Calculated properties

1. Ir(acac)3* -> Ir(CH3C(O)CC(CH3)O)(acac)2* + H* on Ir(111), Zn precoverage 15.5 per nm², 1.61 nm² cell, acac: acetylacetonate: rev-vdW-DF2 (remark: this method missed its lab check on clean surfaces' barriers; the barrier may be too high, as the path starts above the reactants' lowest state; it binds differently on the clean surface) transition-state destabilization relative to the clean surface, both energies referenced to the gas (positive = less stable) 3.76 eV
2. an O vacancy with added Cl near the interface of amorphous HfO2 on amorphous SiO2, 2.7 Å into the amorphous HfO2 from interface 1: r2SCAN (remark: one site in one model; not checked against measurements) chlorine binding energy (positive when bound, relative to the free atom) for a charge-conserving reaction at q = +1 3.47 eV, chlorine binding energy (positive when bound, relative to the free atom) for a charge-conserving reaction at q = 0 3.40 eV, binding energy with respect to atomic Cl (positive = exothermic binding) at EF = EC of amorphous HfO2 4.20 eV
3. alpha-Al2O3 [R-3c], Y on Al's site next to Zr on Al's site, charge 0, spin 1/2, about C3 symmetry, nucleus: O with 4 Al at 1.86 to 1.99 Å, 3.39 Å from the atom with the most spin, mean of 3 alike: r²SCAN on HSE06 geometries (remark: in a test radical the isotropic part was over 25% off the all-electron value) a_iso(¹⁷O) -3.01 MHz, A_dip(¹⁷O) (A∥ = A_iso + 2A_dip) -0.66 MHz
4. CoSi2(111) with Si–Co–Si trilayer termination and 0.9 Cl atoms nm⁻² adsorbed on the initially clean surface, reaction HCl(g) → Cl(surface) + 1/2 H2(g), 1.10 nm² cell: RPBE//r²SCAN+rVV10 (remark: not checked against measurements) ΔEr averaged over coverage from 0 to this value -0.57 eV
5. reaction NiCp2(g) + 25/2 O2(g) → Ni(s) + 10 CO2(g) + 5 H2O(g): optB88-vdW//rev-vdW-DF2 (remark: this method missed its lab check, putting depositions too far uphill) reaction energy (electronic) -53.77 eV, Gibbs reaction energy at 200 °C, all gases at 1 bar each -54.02 eV, Gibbs reaction energy at 300 °C, all gases at 1 bar each -54.16 eV, Gibbs reaction energy at 400 °C, all gases at 1 bar each -54.30 eV
6. Rh(CH2CHCHCH2)Cp adsorbed on Rh(211) precovered with 7.9 NH per nm², 1.78 nm² cell: RPBE//rev-vdW-DF2 (remark: the same calculation in rev-vdW-DF2 missed its lab check on clean surfaces) formation energy (against Rh(CH2CHCHCH2)Cp(g)) 0.31 eV
7. Ru2Al3 [I4/mmm], vacancy-mediated migration of Ge, starting from Ge on Ru's site and a vacancy of Ru, whose lowest pair has Ge moved to Al's site, rich limits set by the pure elements or spontaneous vacancies, ignoring other compounds: optB86b-vdW on r²SCAN geometries (remark: the same calculation in r2SCAN missed its lab check; an upper bound; diffusion in real samples may be far faster) activation energy of diffusion with equilibrium vacancies, Ru-rich 4.99 eV, activation energy of diffusion with equilibrium vacancies, Al-rich 3.31 eV
8. the reaction Si3H8* → SiH3SiH2SiH2* + H* on Si-terminated Mo3Si(110) precovered with 5.9 I per nm², 1.35 nm² cell: RPBE//rev-vdW-DF2 (remark: it may split as it lands; the barrier may be far too high, as the top wasn't joined to the reactant; getting through the layer probably has a higher barrier; no saddle, as the path falls straight to the products; the reactant is unbound in this method, so this means little) energy of the highest point on the proposed path relative to the adsorbed reactant 1.67 eV
9. aqueous conversion of [Hf(C4H3O6)(H2O)5]⁺ (dodecahedral, singlet, ligand bound by 1 alcohol O and 2 carboxyl O, protonated at alcohol O) to [Hf(C4H3O6)(H2O)4]⁺ (capped octahedral, singlet, ligand bound by 1 alcohol O and 2 carboxyl O, protonated at alcohol O), balanced by liquid water; ligand, in any protonation state: L-tartrate: r²SCAN-D4/SMD//B3LYP-D4 with no outer waters (remark: not checked against measurements) Gibbs energy change under standard-state conditions at 25 °C 4.2 kJ/mol
10. O-covered Mo(110) (2×1, 0.5 ML, threefold hollows), band of the up-and-down vibration of H bonded to three Mo (mixed with the in-plane vibration of H bonded to three Mo; 2 modes per cell) at the reacting site after the step H2 → H* + H* (H2 dissociates at a bond to H), 1.1 nm² cell: rev-vdW-DF2 (remark: not checked against measurements; the product may have lower forms) IR band intensity per simulation cell (electric field along the surface normal) 1.9 km/mol
11. monoclinic HfO2 [P21/c], Si on Hf's site next to a vacancy of O, on the O site with 3 Hf neighbours at a mean 2.08 Å, net spin 0 μB at charge 0 and 1 μB at charge -1: DD-r²SCAN (remark: such values missed their lab check) Franck-Condon photoionization energy for electron release from charge -1 2.83 eV
12. amorphous GeS2, reaction S-S + CH3OH → S-OCH3 + H-S of one molecule with one S-S bond, at one 2.06 Å bond picked for a low transition state, with the attacked S bonded to 1 S and 1 Ge, and the leaving S to 1 S and 1 Ge at an angle of 93° to the bond: transition-state theory on r²SCAN+rVV10 (remark: not checked against measurements; a learned potential made the glass; other bonds change too; the highest of 2 saddles; a higher saddle may lie on the way; no tunnelling or back reaction) pre-exponential factor including the ZPE term at 25 °C (log10 of the value in s⁻¹) 14.5, log10 rate coefficient (s⁻¹, molecule already at the bond, 400 °C) -4.4, log10 per-bond rate (s⁻¹, equilibrated with 1 bar of gas, 400 °C) -11.5, pre-exponential factor including the ZPE term at 400 °C (log10 of the value in s⁻¹) 13.1, log10 rate coefficient (s⁻¹, molecule already at the bond, 900 °C) 2.7, log10 per-bond rate (s⁻¹, equilibrated with 1 bar of gas, 900 °C) -4.7
13. purple gold [Fm-3m], vacancy-mediated migration of Ir, on Al's site, paired with a vacancy of Al, rich limits set by the pure elements or spontaneous vacancies, ignoring other compounds: PBEsol on r²SCAN geometries (remark: the same calculation in r2SCAN missed its lab check; diffusion in real samples may be far faster) activation energy of diffusion with equilibrium vacancies, Au-rich 1.77 eV, activation energy of diffusion with equilibrium vacancies, Al-rich 2.45 eV
14. amorphous phase of In-Ga-Zn-O with 2:1:3 cation stoichiometry, O atom (bonded to 2 In and 2 Zn; to 2 In and 1 Zn without the defect; 3.89 Å from the defect) at interstitial H (charge -1; as a hydroxyl; nearest metals Zn at 2.5 Å, In at 2.5 Å, Zn at 2.5 Å, Zn at 2.6 Å and In at 2.7 Å): r2SCAN (remark: not checked against measurements; a learned potential made the glass; it may ionize in a larger cell; metals trap two of the electrons, and in HSE06 such forms are almost never as stable as charge +1; without the cell's charged background, about 0.2 eV higher per unit of positive charge; with the core hole its sign may differ) initial-state oxygen 1s core-electron binding energy minus its mean value in the film without defects -0.32 eV, O 1s binding energy shift in the initial-state approximation, relative to the same atom without the defect -0.57 eV
15. V_O complex with 2 N replacing 2 neighboring O, near the a-HfO2/a-In2O3 interface, 0.6 Å into the amorphous In2O3 from interface 1: r2SCAN (remark: one site in one model; the glass itself may hold the carrier; the defect moves or rebonds away from this site; includes a wider rearrangement of the stack; an unsure charge correction; the same calculation in HSE06 missed its lab check) (+6/+3) charge transition level above the VBM of amorphous In2O3 0.90 eV
16. ruthenium(IV) oxide [P42/mnm], F interstitial, most stable site, F next to 3 Ru and 4 O, host O displaced off the lattice sites, F taken from HF with release of H2: r2SCAN (remark: not checked against measurements; run without spin, though r2SCAN would give the crystal moments) solution energy E_sol excluding zero-point energy 4.58 eV, heat of solution with zero-point correction 4.53 eV
17. wurtzite aluminum nitride [P63mc], defect pair of Zr replacing Al and an Al monovacancy, charge 0, spin 1, about Cs symmetry, nucleus: Al with 4 N at 1.87 to 1.89 Å, 1.87 Å from the atom with the most spin, mean of 2 alike, the higher in isotropic coupling's size of 2 such: HSE06 (remark: the isotropic part lacks core polarization) a_iso(²⁷Al) -14.9 MHz, ²⁷Al anisotropic hyperfine constant b (A∥ = a + 2b) 0.57 MHz
18. amorphous phase of In-Ga-Zn-O with 1:3:6 cation stoichiometry, Zn atom (bonded to 3 O; 2.38 Å from the defect) at interstitial H (charge -1; as a hydroxyl; nearest metals Zn at 2.4 Å, Ga at 2.4 Å, Zn at 2.5 Å, Zn at 2.6 Å and Ga at 2.6 Å): HSE06 on r²SCAN geometries (remark: such values missed their lab check; a learned potential made the glass; metals trap two of the electrons, and in HSE06 such forms are almost never as stable as charge +1; includes a lasting rearrangement of the glass) C_Q (e²qQ/h) of ⁶⁷Zn 17.2 MHz
19. the aqueous cleavage of the Si-O bond of Si(CH3)(OH)2-OSiH3 (a cluster model of a low-k organosilicate) by water (helped by acetic acid), 3 further explicit waters, etchant at 1 mol/L, an alternative to the lowest path found, associative path: LC-ωPBE-D3(BJ)/SMD//B3LYP-D4 (remark: this method missed its lab check) free energy of activation ΔG_act (25 °C, max. rise from reactants or any prior minimum) 94.8 kJ/mol
20. amorphous phase of In-Ga-Zn-O with 3:2:1 cation stoichiometry, O atom (bonded to 2 In and 1 Ga at 1.80 to 2.19 Å), defect-free, quenched sample 8: LAK on r²SCAN geometries (remark: such values missed their lab check; a learned potential made the glass) nuclear quadrupole coupling constant C_Q of ¹⁷O 4.42 MHz
21. In substitutional at the S site of freestanding single-layer 1T-HfS2: HSE06 (remark: a carrier spreads over the cell; such sites, shapes and spins missed their lab check) total magnetic moment (spin only) in charge state 0 1 μB, nearest-neighbor distance of the In atom (to Hf) in the 0 charge state 3.59 angstrom, net Bader charge of In in the 0 charge state 0.38 e
22. α-cristobalite SiO2(101) with 4.9 single silanols per nm², reaction O-SbCl2* + H2O + H2O → O-SbCl(OH)* + HCl + H2O (co-reactant's ligand exchange; following O-H* + SbCl3 → O-SbCl2* + HCl; the grafted Sb is bonded to one O of the surface), 1.63 nm² cell: r²SCAN+rVV10 zero-point correction to the co-adsorption energy of both molecules before reaction 0.22 eV, ZPE contribution to the overall reaction energy, with reactants and products both at infinite separation -0.06 eV
23. hexagonal gallium(III) nitride, defect pair of Fe replacing Ga and the N self-interstitial, charge +1, spin 5/2, about C1 symmetry, nucleus: N with 1 N at 1.25 Å, 1 Fe at 1.90 Å and 1 Ga at 1.91 Å, part of the defect, 1.9 Å from the atom with the most spin: HSE06 (remark: a state with opposed spins is lower; not HSE06's ground state; the sign means little, as η is near 1) ¹⁴N NQCC 1.32 MHz, electric field gradient asymmetry parameter 0.95
24. gaseous SnF(OH)3, name: fluorotrihydroxotin: binary-encounter-Bethe (BEB) theory on G0W0 levels//ωB97X-D3(BJ) (remark: not checked against measurements) electron energy at the peak of the ionisation cross section 94 eV
25. cubic zinc sulphide, P replacing S, charge 0, D2d but nearly Td symmetry: r2SCAN (remark: the cell may be too small; may depend on the cell's size and k-points) average distance between the defect P atom and 4 neighboring Zn atoms 2.318 angstrom, total spin magnetic moment 1 μB
26. ferroelectric Pca2_1 Hf0.5Zr0.5O2(001) film sandwiched between W(110) electrodes under short-circuit conditions, 8 cation planes thick, ordered alloy, bcc W strained to fit the film, abrupt single-domain model, polarization counted from cubic fluorite, with Hf in place of all the outermost cations at its top interface, polarized away from the top interface, at the interface that the polarization points away from: r²SCAN+rVV10 (remark: not checked against measurements) d_int (last cation plane of the film to first plane of the electrode) 2.79 angstrom, rumpling of the electrode's first atomic plane 0.25 angstrom, electrode Bader charge (half nearest the interface) 3.23 e/nm², mean QTAIM charge of the outermost O atoms in the film -1.25 e, maximum vertical offset Δz of the film's O from its outermost cations (positive toward the electrode) 1.49 angstrom
27. non-crystalline Ga-Zn oxide of metal composition Ga:Zn = 2:1, O atom (bonded to 1 Ga and 2 Zn at 1.81 to 2.02 Å), defect-free, quenched sample 4: LAK on r²SCAN geometries (remark: such values missed their lab check; a learned potential made the glass) nuclear quadrupole coupling constant C_Q of ¹⁷O 4.92 MHz
28. one extra W atom in carbon-doped silicon oxide (SiCOH) with a 1:3 methyl-to-Si ratio, Fermi level at mid-gap: r²SCAN+rVV10 on r²SCAN geometries (remark: not checked against measurements; the glass is a bond-switching model; a higher charge may be more stable; no lower charge was tried) energetically favored charge state 0.00 e
29. vapor-phase conversion of WH3Br2 and SiH4 into WH4Br and SiH3Br by exchange of ligands: ωB97M-V//ωB97X-D3(BJ) Eckart tunnelling correction κ for the highest-energy TS at 100 °C 1, Eckart tunnelling correction κ for the highest-energy TS at 200 °C 1, Eckart tunnelling correction κ for the highest-energy TS at 300 °C 1, Eckart tunnelling correction κ for the highest-energy TS at 400 °C 1
30. aqueous Si(OSiH3)F2-OSiH3 + HF2⁻ reaction (Si–O cleavage, SiO2 cluster model), 6 further explicit waters, etchant at 1 mol/L, associative path: ωB97M-V/SMD//B3LYP-D4 (remark: this method missed its lab check) ΔG(isolated reactants → Si–O cleavage TS4) at 25 °C 9.0 kJ/mol, ΔG of the product complex vs. separated reactants (25 °C) -4.1 kJ/mol
31. non-crystalline Ga-Zn oxide of metal composition Ga:Zn = 5:1, O atom (bonded to 2 Ga and 1 Zn at 1.84 to 1.92 Å), defect-free, quenched sample 4: r²SCAN with semicore states (remark: such values missed their lab check; a learned potential made the glass) nuclear quadrupole coupling constant C_Q of ¹⁷O 5.81 MHz
32. HZO [Pc], defect pair of Al replacing Hf and N replacing O, polar orthorhombic phase, Hf and Zr in alternate (001) planes, charge -1, spin 1/2, on the O site with 2 Hf and 1 Zr at a mean 2.11 Å, about C1 symmetry, nucleus: Hf with 6 O at 2.02 to 2.32 Å and 1 N at 2.23 Å, 2.23 Å from the atom with the most spin: PBEsol on HSE06 geometries (remark: this charge is never the stable one; the isotropic part lacks core polarization) isotropic hyperfine coupling constant of ¹⁷⁷Hf -16.7 MHz, ¹⁷⁷Hf anisotropic hyperfine parameter b (A∥ = a + 2b) -0.57 MHz